| Compound | Symmetry | System | Method | Remark | Result |
|---|---|---|---|---|---|
| one excess Bi atom in organosilicate low-k dielectric (SiCOH) with 1/4 of bridges as CH<sub>2</sub> | - | Fermi level at the middle of the band gap | DD-PBE0 on r²SCAN geometries | not checked against measurements; the glass is a bond-switching model | q of the most stable charge state 0.00 e |
| amorphous multicomponent oxide with In, Ga and Zn cations in a mole ratio of 2:1:3 | - | Zn atom (bonded to 3 O; 3.29 Å from the defect) at interstitial H (charge -1; as H on metal; nearest metals In at 1.8 Å, In at 2.5 Å, In at 2.9 Å, In at 3.2 Å and Zn at 3.3 Å) | r2SCAN | not checked against measurements; a learned potential made the glass; usually not the lowest form at this charge; without the cell's charged background, about 0.2 eV higher per unit of positive charge; with the core hole its sign may differ | initial-state chemical shift of the Zn 1s binding energy from its mean in the defect-free film 0.96 eV; Zn 1s binding energy shift in the initial-state approximation, relative to the same atom without the defect -0.28 eV |
| (-111)-oriented monoclinic ZrO<sub>2</sub> after surface hydroxylation (4.5 × 10¹⁴ OH/cm² in bridging sites) | - | surface Zr atom (bonded to 7 O, and to Cl of the adsorbate; 1.1 Å below the adsorbate-free surface's top heavy atom) beside reacted Si(nPr)Cl3 (split into C3H7Cl2Si (on O and Zr) and Cl (on Zr)), surface coverage 0.75 nm⁻² | r²SCAN on r²SCAN+rVV10 geometries | other products may be lower | ground-state partial charge on Zr from Bader analysis 2.69 e; Zr Bader charge (core-hole state, incl. hole charge) 2.71 e |
| zinc-blende Ge<sub>0.5</sub>Si<sub>0.5</sub> | - | Y<sub>Si</sub>, dopant-favourable growth limit, (Δμ_Y, Δμ_Si) = (-2.07, 0) eV with respect to the elements | r²SCAN with HSE06 band edges | not converged with the cell's size; not checked against measurements | defect formation energy of the +1 charge state for E<sub>F</sub> at the valence band edge 3.59 eV; defect formation energy of the 0 charge state for E<sub>F</sub> at the valence band edge 3.89 eV; defect formation energy of the -1 charge state for E<sub>F</sub> at the valence band edge 4.33 eV; formation energy with the Fermi level at midgap 3.79 eV |
| P-doped SiGe (F-43m, 7.3×10²⁰ cm⁻³, 3.12% of Ge sites substituted) | - | ordered alloy, neutral dopants in a periodic supercell, undoped r2SCAN lattice parameters, without SOC | r2SCAN | not checked against measurements | electron Fermi energy referenced to the conduction band edge 0.220 eV |
| amorphous Ga-Zn oxide (Ga:Zn = 1:5) | - | O atom (bonded to 1 Ga and 2 Zn; 3.03 Å from the defect) at an O vacancy (charge 0; the missing O was bonded to 4 Zn; nearest metals Zn at 1.6 Å, Zn at 1.7 Å, Zn at 1.7 Å, Zn at 1.9 Å and Zn at 3.7 Å) | r2SCAN | not checked against measurements; a learned potential made the glass; with the core hole its sign may differ | initial-state chemical shift of the O 1s binding energy from its mean in the defect-free film 0.02 eV; O 1s binding energy shift in the initial-state approximation, relative to the same atom without the defect 0.14 eV |
| hexagonal LaPd<sub>2</sub>Ga<sub>3</sub> | P6/mmm, No. 191 | at the r2SCAN equilibrium geometry | r²SCAN + Boltzmann transport with a constant mean free path | this method missed its lab check; the bands' parts of the mean Hall coefficient nearly cancel, so unequal scattering could change even its sign | 1/(e·abs(mean R<sub>H</sub>)) at 295 K 5.28 ×10²² cm⁻³; Hall-effect mobility at 295 K per nm of carrier mean free path 0.963 cm²/Vs |
| H_i near the a-Al<sub>2</sub>O<sub>3</sub>/a-InGa<sub>3</sub>Zn<sub>2</sub>O<sub>8</sub> interface | - | depth of 0.6 Å in amorphous Al<sub>2</sub>O<sub>3</sub> from interface 1, 1 O neighbor(s) in charge state +1, 2 O neighbor(s) in charge state -1 | HSE06 | one site in one model | net spin magnetic moment in charge state +1 0.00 μB; shortest bond distance from the H atom, to a neighbouring O, charge state +1 0.971 Å; IAO partial charge on H (charge state +1) 0.38 e |
| a-Al<sub>2</sub>SiO<sub>5</sub> | - | reaction Si-O + NH3 → Si-NH2 + H-O of one molecule with one Si-O bond, at one typical 1.66 Å bond of the attacked SiO4 unit, leaving O shared by 1 Si and 2 Al, its other bonds at 106° and 116° to this one | transition-state theory on r²SCAN+rVV10 | not checked against measurements; a learned potential made the glass; other bonds change too; the search is unsure in glasses with a metal; the attacked bond doesn't fully break; no tunnelling or back reaction | log10 of the rate in s⁻¹, normalized per bond, at the equilibrium gas loading for 1 bar and 400 °C -11.0; log10 of the rate in s⁻¹, normalized per bond, at the equilibrium gas loading for 1 bar and 900 °C -4.2 |
| solid Pt(C10H5F7NO)2 (C10H5F7NO has SMILES [O-]C(=Cc1ccccn1)C(F)(F)C(F)(F)C(F)(F)F) | - | hypothetical P21/c molecular crystal with 2 formula units in the primitive cell, packing taken from the Pd analog | PBE0-D4//rev-vdW-DF2 | the same calculation in rev-vdW-DF2 missed its lab check on differences between like compounds | electronic sublimation energy (no vibrational corrections) 152.1 kJ/mol; approximate solid-to-gas enthalpy change at 298 K (static energy change − 2RT) 147.1 kJ/mol; D4 dispersion contribution to the static sublimation energy 171.8 kJ/mol |
| fluorinated anatase TiO2(101), with 10.3 F per nm² | - | reaction Ti* + 4 F* + HCl(g) → Ti vacancy + TiF3Cl(g) + HF(g) at a top Ti atom (originally bonded to 4 O and 2 F), 1.16 nm² cell | r²SCAN+rVV10 | this method missed its lab check on which materials etch | overall reaction energy, normalised to the number of atoms removed 3.82 eV |
| pristine Mo(110) | - | reaction Mo(PhEt)2 → C16H19Mo* + H* (by C-H scission; Mo(PhEt)2 = bis(ethylbenzene)molybdenum) at a full inhibitor layer of 3-hexyne (bound by hexyne → C6H9* + ½ H2; 3.3 per nm²), A = 1.54 nm², P = 10 Pa | transition-state theory on rev-vdW-DF2//r²SCAN+rVV10 | not checked against measurements; a structure isn't fully relaxed; assumes that the H is carried off; with estimated vibrations | log10 of net reaction events per site per second at 150 °C, disregarding competing reactions -16.9; log10 of net reaction events per site per second at 250 °C, disregarding competing reactions -14.1; log10 of net reaction events per site per second at 350 °C, disregarding competing reactions -12.1 |
| thermal ALD of CuAl2 on Al-terminated θ-CuAl2(001) from Cu(dmap)2, then AlH(CH3)2 | - | doses: 10 Pa for 2 s then 100 Pa for 10 s, with 5 s purges, dmap: 1-dimethylamino-2-propoxide | a mean-field microkinetic model on optB88-vdW//rev-vdW-DF2 (worse than guessing on published processes) | this model missed its lab check; the precursor already loosens a ligand as it lands; the model has no sink for the precursor's carbon, so any that stays limits growth; saturation is unsure, as dense layers rebuild the surface; the cycles deposit an excess of the co-reactant's metal, off the film's composition, with solid C favoured; the co-reactant alone keeps depositing its own metal | net Al loading per cycle at T = 300 °C 2700 atoms/nm²; net Cu loading per cycle at T = 300 °C 1.3 atoms/nm² |
| amorphous oxide of Ga and Zn in the atomic ratio 2:1 | - | H atom (neighbours Ga at 1.73 Å (which has 3 O), Zn at 1.83 Å (3 O), Ga at 2.13 Å (4 O); nearest O at 2.46 and 2.62 Å; H at 1.77 Å) at an O vacancy holding two H (charge +1; as two H on metals; the missing O was bonded to 2 Ga and 1 Zn; nearest metals Zn at 1.8 Å, Ga at 1.9 Å, Ga at 2.2 Å, Ga at 3.0 Å and Ga at 3.3 Å) | LAK on r²SCAN geometries | a learned potential made the glass; the structure isn't a minimum in HSE06; this form is never the stable one in HSE06 | isotropic ¹H HFCC 460 MHz; ¹H A-tensor principal value (smallest by absolute value) 456 MHz; principal hyperfine parameter A<sub>ii</sub> of ¹H (second largest in magnitude) 456 MHz; largest-magnitude principal value of the ¹H hyperfine tensor 469 MHz |
| bare RuAl(110) surface | - | surface Ru atom (bonded to 6 Al and 4 Ru, and to O of the adsorbate; 0.1 Å above the adsorbate-free surface's top heavy atom) beside intact adsorbed N2O, surface coverage 1.00 nm⁻² | RPBE ΔSCF on r²SCAN+rVV10 geometries | its lab check passed, but had no case like this; its calibration, in a metal, may not carry over; at best metastable, as a reacted form is lower | Fermi-referenced Ru 3d5/2 XPS binding energy calibrated to a single measured peak 279.05 eV |
| gas-phase reaction CFCl3 → CFCl2 + Cl | - | - | CCSD(T)//PBE0-D3(BJ) | - | reaction enthalpy for bond cleavage at 298 K 309.3 kJ/mol |